Simulation summary

Crystal	Symmetry	Case	Method	Remark	Result
FeNi2GeO6	R3	Sb substituting for Ge, 1 in 4	HSE06	doubtful: the cells may differ in a second way, such as a distortion that only some of them made, so their differences needn't come from the stated change	electronic density of states near the Fermi level (within about 0.4 eV) 0.001 states/eV per atom
NNi₂W₃	P4₁32	oxygen substitutional on nitrogen, substitution level 1/4	SCAN+rVV10	-	electronic density of states near the Fermi level (within about 0.4 eV) 0.491 states/eV per atom
C₃S₂Ti₆	C2/m	-	BLYP	-	electronic density of states near the Fermi level (within about 0.4 eV) 0.581 states/eV per atom
Sn₉SrY₂	P4/mmm	neutral vacancy on the tin sublattice (site 4 of 4), simulation box of 24 atoms	r²SCAN	-	electronic density of states near the Fermi level (within about 0.4 eV) 0.448 states/eV per atom
Mn₂Ni₇Pt₂	C2/m	-	r²SCAN	-	electronic density of states near the Fermi level (within about 0.4 eV) 0.777 states/eV per atom; spin polarization P close to the Fermi level -57.46 %; maximum local spin moment 3.732 μ_B
Ba₄O₁₀Ru₃	Cmce	iron substitutional on ruthenium (site 1 of 2), substitution level 1/6	HSE06	-	electronic density of states near the Fermi level (within about 0.4 eV) 0.065 states/eV per atom; spin polarization P close to the Fermi level -91.36 %; net spin magnetization integrated over the cell 10 μ_B; maximum local spin moment 1.548 μ_B
HfNbTa	P3m1	neutral vacancy on the niobium sublattice, simulation box of 27 atoms	r2SCAN+SOC	-	electronic density of states near the Fermi level (within about 0.4 eV) 1.180 states/eV per atom
Mg3Ni2In2	R-3m	-	HSE06	-	electronic density of states near the Fermi level (within about 0.4 eV) 0.269 states/eV per atom
Rh₃W	P6₃/mmc	titanium substitutional on tungsten, substitution level 1/6	LDA	-	electronic density of states near the Fermi level (within about 0.4 eV) 0.681 states/eV per atom
Ba₅BiSn₂	I4/mcm	-	r²SCAN	-	electronic density of states near the Fermi level (within about 0.4 eV) 0.449 states/eV per atom
N₄Nb₂TaV	P6̄m2	neutral niobium-on-vanadium antisite, simulation box of 32 atoms	optB86b-vdW	-	electronic density of states near the Fermi level (within about 0.4 eV) 0.167 states/eV per atom
In₄Mo₂Sc	I4/mmm	-	SCAN	-	electronic density of states near the Fermi level (within about 0.4 eV) 0.549 states/eV per atom
Al₅Cu	P3̄m1	lead substitutional on aluminum (site 3 of 3), substitution level 1/20	GGA-PBEsol	-	electronic density of states near the Fermi level (within about 0.4 eV) 0.395 states/eV per atom
HfN₂Nb	P6̄m2	tantalum substitutional on niobium (site 1 of 2), substitution level 1/12	r²SCAN	-	electronic density of states near the Fermi level (within about 0.4 eV) 0.287 states/eV per atom
AlFe	Imma	neutral vacancy on the aluminum sublattice, simulation box of 36 atoms	r²SCAN	-	electronic density of states near the Fermi level (within about 0.4 eV) 0.607 states/eV per atom; spin polarization P close to the Fermi level -50.20 %; net spin magnetization integrated over the cell 38.91 μ_B; maximum local spin moment 2.542 μ_B
Ag₄Ba₂GaZn₃	C222	-	LDA	-	electronic density of states near the Fermi level (within about 0.4 eV) 0.501 states/eV per atom